TiN(100) (clean surface), reaction C5H9O2* → C5H9O* + O* at a full inhibitor layer of pivalic acid (bound by tBuCOOH → C5H9O2* + ½ H2; 3.9 per nm²), lateral cell area: 1.78 nm²; optB88-vdW//r2SCAN+rVV10 (remark: r2SCAN+rVV10 missed its lab check on layers' densities and losses; the products may lie far above their lowest places); ΔE_rxn to the adsorbed products: 1.79 eV
bare Ru(10-10), reaction Hf(NMe2)4 → C8H23HfN4* + H* (by C-H scission; Hf(NMe2)4 = tetrakis(dimethylamido)hafnium) at a full inhibitor layer of aniline (bound by aniline → C6H6N* + ½ H2; 3.3 per nm²), 0.92 nm² cell, gas at 10 Pa; transition-state theory on optB88-vdW//r2SCAN+rVV10 (remark: not checked against measurements; an unconfirmed saddle; assumes that the H is carried off; crowded by its periodic images; its electronic state is in doubt; r2SCAN+rVV10's magnetism here may be an artefact; the inhibitors move aside, over an unknown barrier; with estimated vibrations); log10(r_net / s⁻¹) per site at 150 °C, competing reactions neglected: -14.7; log10(r_net / s⁻¹) per site at 250 °C, competing reactions neglected: -13.2; log10(r_net / s⁻¹) per site at 350 °C, competing reactions neglected: -12.2
bare Cu(111), reaction Hf(NMe2)4 → Hf(NMe2)3* + NMe2* (Hf(NMe2)4 = tetrakis(dimethylamido)hafnium) at a full inhibitor layer of butanoic acid (bound by nPrCOOH → C4H7O2* + ½ H2; 6.1 per nm²), 1.48 nm² cell, gas at 10 Pa; transition-state theory on r2SCAN+rVV10 (remark: not checked against measurements; a lower path may exist; a structure isn't fully relaxed; from a constrained structure, not a true saddle; the final products' energy is unknown; the inhibitors move aside, over an unknown barrier; with estimated vibrations); log10(r_net / s⁻¹) per site at 150 °C, competing reactions neglected: -72.5; log10(r_net / s⁻¹) per site at 250 °C, competing reactions neglected: -59.7; log10(r_net / s⁻¹) per site at 350 °C, competing reactions neglected: -50.9
amorphous HfO2 surface with an OH density of 6.7 nm⁻², reaction Hf(NMe2)4 → HfC8H24N4(H)* (in which the surface's O-H bond parts, with what it took from the surface in brackets; Hf(NMe2)4 = tetrakis(dimethylamido)hafnium) at a full inhibitor layer of p-toluidine (bound by toluidine + OH* → C7H8N* + H2O; 4.2 per nm²), less one molecule per cell,, 1.19 nm² slab cell, gas phase at 10 Pa; transition-state theory on optB88-vdW//r2SCAN+rVV10 (remark: not checked against measurements; one patch of a glass that a learned potential made; with estimated vibrations); Arrhenius activation energy of the surface reaction starting from the adsorbed state at 250 °C: 0.58 eV; common logarithm of the forward reaction rate coefficient (per second, from the adsorbed state) at 250 °C: 3.5; log10 of the back-reaction rate constant in s⁻¹ at 250 °C: 9.7; log10(forward TOF / s⁻¹) at 250 °C, without the back reaction: -1.3
bare W(110) surface, reaction [C6H6N]* + HfI4 → I* + [C6H6N]HfI3* at a full inhibitor layer of aniline (bound by aniline → C6H6N* + ½ H2; 2.7 per nm²), lateral cell area: 1.48 nm²; r2SCAN+rVV10 (remark: not checked against measurements; the top may be a constrained point on the way into the layer); TS energy relative to separated reactants: -0.82 eV
amorphous SiO2 surface with an OH density of 4.1 nm⁻², reaction O-H* + MoCl5 → O-MoCl4* + HCl at a full inhibitor layer of benzoic acid (bound by PhCOOH + OH* → C7H5O2* + H2O; 3.4 per nm²), less one molecule per cell,, 1.45 nm² slab cell, gas phase at 10 Pa; transition-state theory on r2SCAN+rVV10 (remark: not checked against measurements; one patch of a glass that a learned potential made; the slab has a lower form; with estimated vibrations); log10(r_net / s⁻¹) per site at 250 °C, competing reactions neglected: -4.7; log10(r_net / s⁻¹) per site at 400 °C, competing reactions neglected: -4.0; log10(r_net / s⁻¹) per site at 550 °C, competing reactions neglected: -3.5
bare Mo(110) versus hydroxylated wurtzite ZnO(0001), with 5.6 bridging OH per nm², initial uptake of Mo(CO)6 with no inhibitor, under 10 Pa of precursor; transition-state theory on rev-vdW-DF2//r2SCAN+rVV10 (no better than guessing on published processes) (remark: this method missed its lab check on sticking probabilities; first steps on ideal surfaces, not a film's selectivity; the limits are for a further step that takes 1 s or no time; this approach missed its lab check on selectivity; uptake on Mo(110) may be too high); lower estimate of log10 of the relative uptake rate, Mo(110) vs. ZnO, at T = 150 °C: 5.1; lower estimate of log10 of the relative uptake rate, Mo(110) vs. ZnO, at T = 250 °C: 5.1; lower estimate of log10 of the relative uptake rate, Mo(110) vs. ZnO, at T = 350 °C: 5.0; maximum log10 ratio of uptake rates, Mo(110) over ZnO, at 150 °C (upper bound): 6.7; maximum log10 ratio of uptake rates, Mo(110) over ZnO, at 250 °C (upper bound): 9.0; maximum log10 ratio of uptake rates, Mo(110) over ZnO, at 350 °C (upper bound): 9.2
bare cubic-phase TaN(100) with a distortion, MoO2Cl2 adsorbed on a full inhibitor layer of bis(dimethylamino)dimethylsilane (bound by SiMe2(NMe2)2 → SiC4H12N* + C2H6N*; 1.3 per nm²), lateral cell area: 1.54 nm²; rev-vdW-DF2//r2SCAN+rVV10 (remark: not checked against measurements; includes a rearrangement of the surface; its electronic state is in doubt; the ideal slab's distortion is peculiar to this cell); E_ads of the molecule (negative = bound): -4.51 eV